{"compound": "SnGaCo₆", "space_group": "P4/mmm", "method": "r2SCAN", "in-plane strain for the best match to the InP(001) substrate without symmetry breaking [%]": 2.6, "minimum matching area on InP(001) within 2% lattice mismatch [Å²]": 175, "epitaxial strain on InP(001) (best simple symmetry-preserving lattice match) [%]": 2.6, "strain ε at the optimal simple lattice match with InP(001) [%]": 2.6}
{"compound": "GaCo₆Ge", "space_group": "P4/mmm", "method": "r2SCAN", "in-plane strain for the best match to the InP(001) substrate without symmetry breaking [%]": 4.4, "minimum matching area on InP(001) within 2% lattice mismatch [Å²]": 140, "epitaxial strain on InP(001) (best simple symmetry-preserving lattice match) [%]": 4.4, "strain ε at the optimal simple lattice match with InP(001) [%]": 4.4}
{"compound": "Fe₄Si", "space_group": "I4/m", "method": "r2SCAN", "in-plane strain for the best match to the InP(001) substrate without symmetry breaking [%]": 7.7, "minimum matching area on InP(001) within 2% lattice mismatch [Å²]": 140, "epitaxial strain on InP(001) (best simple symmetry-preserving lattice match) [%]": 7.7, "strain ε at the optimal simple lattice match with InP(001) [%]": 7.7}
{"compound": "Co₃Fe₂Mn", "space_group": "P4/mmm", "method": "r2SCAN", "in-plane strain for the best match to the InP(001) substrate without symmetry breaking [%]": 3.9, "minimum matching area on InP(001) within 2% lattice mismatch [Å²]": 140, "epitaxial strain on InP(001) (best simple symmetry-preserving lattice match) [%]": 3.9, "strain ε at the optimal simple lattice match with InP(001) [%]": 3.9}